Simulation summary

We ran r2SCAN+rVV10 on the reaction GaMe3 → GaMe2* + Me* (dissociative adsorption) on (0001)-oriented SiO$_{2}$ in the α-quartz phase with an uncovered, siloxane-bridged surface (lateral cell size 1.44 nm²) (remark: not checked against measurements; another bond may react more easily; may be largely strain) and found that its reaction energy ΔE$_{r}$ with respect to the isolated reactants is 2.24 eV.
We ran optB88-vdW//rev-vdW-DF2 on the reaction Al(dmap)(CH3)2* → Al(dmap)(CH3)* + CH3* on Al-terminated NiAl(100) (dmap: 1-dimethylamino-2-propoxide) (remark: this method puts whole depositions too far uphill) and found that its energy change of the surface reaction, each species adsorbed on its own is -0.47 eV.
We ran RPBE//rev-vdW-DF2 on the surface reaction H$_{2}$O(ads) + Cl(ads) → HCl(ads) + OH(ads) on Mo(110) bearing 8.9 preadsorbed Cl per nm² (lateral cell area: 1.12 nm²) (remark: not checked against measurements; the layer rearranges into a higher form than its reference, and a lower one may exist) and found that its energy change of the surface reaction, each species adsorbed on its own is -0.27 eV.
We ran RPBE//rev-vdW-DF2 on the reaction NH* → H* + N* on Si-terminated HfSi(210) (axes b < c < a) (remark: not checked against measurements) and found that its energy change of the surface reaction, each species adsorbed on its own is 0.45 eV.
When the reaction Si-O + HBr → Si-Br + H-O of one molecule with one Si-O bond in amorphous La$_{2}$Si$_{2}$O$_{7}$ network (on average for 2 bonds taken as representative) is calculated with PBE0-D3(BJ) on r2SCAN+rVV10 geometries (remark: the same calculation in r2SCAN+rVV10 missed its lab check on reaction energies; a learned potential made the glass; the search is unsure in glasses with a metal; many such bonds gave no path), the ΔE$_{rxn}$ (vs. free molecule + empty glass, negative = favourable) is 0.78 eV.
We ran r2SCAN+rVV10 on the ligand transfer F* + HCl → Cl* + HF, which hands Cl to a top Al atom (originally bonded to 5 F) on five-coordinate site of α-AlF$_{3}$(01$\bar{1}$2) (A = 1.92 nm² per surface cell) (remark: not checked against measurements; the ligand ends on another atom) and found that its ΔE$_{rxn}$ from the most strongly bound state found to the separated products is 1.65 eV.
We ran rev-vdW-DF2 on the reaction NiCp(NO)* → Ni(NO)* + (Cp)* on Al-terminated Ni2Al3(10-11) (remark: this method puts whole depositions too far uphill; a ligand is bound by another atom than usual) and found that its energy change of the surface reaction, each species adsorbed on its own is -0.59 eV.
When the reaction Al(N(CH3)2)3Cl* → Al(N(CH3)2)2Cl* + N(CH3)2* on Al/Cu-terminated η2-CuAl(001) (axes b < c < a) is calculated with optB88-vdW//rev-vdW-DF2 (remark: this method puts whole depositions too far uphill), the energy change of the surface reaction, each species adsorbed on its own is -0.29 eV.
We ran r2SCAN+rVV10//rev-vdW-DF2 on the reaction Al(N(CH3)2)2F* → Al(N(CH3)2)F* + N(CH3)2* on Al-terminated D023-ZrAl3(110) (remark: this method puts whole depositions too far uphill) and found that its energy change of the surface reaction, each species adsorbed on its own is -0.06 eV.
When the cleavage of adsorbed TaNI$_{3}$ into adsorbed TaI$_{3}$ and one N adatom on the N-terminated (10$\bar{1}$1) face of epsilon-TaN is calculated with optB88-vdW//rev-vdW-DF2 (remark: this method puts whole depositions too far uphill), the energy change of the surface reaction, each species adsorbed on its own is 0.63 eV.
We ran r2SCAN+rVV10//rev-vdW-DF2 on the dissociation of adsorbed HfF$_{4}$ into adsorbed HfF$_{3}$ and F on the Hf/N-terminated HfN(100) surface (remark: this method puts whole depositions too far uphill) and found that its energy change of the surface reaction, each species adsorbed on its own is 0.34 eV.
We ran RPBE//rev-vdW-DF2 on H$_{2}$* → 2 H* on acac-precovered Ir(211) (2.2 acac/nm²) (1.82 nm² cell, acac: acetylacetonate) (remark: not checked against measurements; it may split as it lands) and found that its energy change of the surface reaction, each species adsorbed on its own is -0.60 eV.